First-principles data

AuNb₂Ta₃ in No. 65
functional: MS-PBEl
remark: doubtful: it includes the strain energy of another functional's geometry
energy of mixing from Nb5Au and Ta5Au in the Cmmm structure: -14.98 meV/atom

Pt₃BSi₈P₆ in No. 1, dopants far apart
functional: rev-vdW-DF2
remark: doubtful
calculated widest gap near the Fermi level: 0.515 eV

Al₂Ga₃N₂Sb₃(010) in No. 8, film thickness 7.7 Å
functional: HSE06
ionization energy: 5.18 eV

NiSeS in R-3m, sheet, 2 layers
functional: r2SCAN+rVV10
calculated band gap: 0.00 eV

LaMg₂Si₂ in No. 123, Pb replacing Si, sublattice concentration 1/16
functional: PBEsol
density of states within about 0.4 eV of the Fermi level: 0.352 states/eV per atom

Sn₄Si₄C₃Ge₅ in No. 1, Bi replacing Ge (site 1 of 5), sublattice concentration 1/10
functional: AM05
remark: doubtful: it includes the strain energy of another functional's geometry
substitution energy: 1.47 eV

ScRbTe₂ in No. 160, Se replacing Te (site 2 of 2), sublattice concentration 1/14
functional: HSE06
calculated widest gap near the Fermi level: 1.765 eV
calculated gap between filled and empty levels: 1.765 eV

ordered Mg₀.₁Cd₀.₁Zn₀.₈Te in No. 1, neutral Zn antisite on the Te site (site 8 of 10), calculated in a cell of 40 atoms
functional: PBEsol
calculated gap between filled and empty levels: 0.000 eV

Sn₂Pb₂MgSe₅ in No. 44, neutral Se antisite on the Pb site (site 2 of 2), 30-atom simulation cell, with respect to the elemental phases
functional: r2SCAN+rVV10
formation energy: 2.14 eV

OsNiBa₂O₆ in No. 225, La replacing Ba, sublattice concentration 1/8
functional: HSE06
remark: doubtful: it includes the strain energy of another functional's geometry
substitution energy: -3.43 eV

Pb₇F₁₂Br₂ in No. 174, Bi replacing Pb (4-fold site), sublattice concentration 1/14
functional: HSE06
remark: doubtful: the cell's symmetry or starting geometry may have kept it from a lower structure
calculated widest gap near the Fermi level: 3.036 eV
calculated gap between filled and empty levels: 0.000 eV

V₃TiC₂As₂ in No. 8
functional: r2SCAN
remark: doubtful: the average over energy may be far from the value at the Fermi level itself, and can even change the other way
density of states within about 0.4 eV of the Fermi level: 0.417 states/eV per atom

Pt₃Ir₃V₂ in No. 187, neutral Ir antisite on the vanadium site (site 2 of 2), calculated in a cell of 24 atoms
functional: r2SCAN
density of states within about 0.4 eV of the Fermi level: 0.956 states/eV per atom

Rh₂Ti₂La(100) in No. 139, film thickness 4.3 Å
functional: HSE06
work function: 3.57 eV

Ca₈Sr₃Ba₃ in No. 2, neutral vacancy on the Sr sublattice (next to 4 Ba, 6 Ca and 2 Sr), calculated in a cell of 28 atoms
functional: PBEsol
density of states within about 0.4 eV of the Fermi level: 1.401 states/eV per atom

W₅V₅Ti₂ in No. 156
functional: r2SCAN-L
density of states within about 0.4 eV of the Fermi level: 1.214 states/eV per atom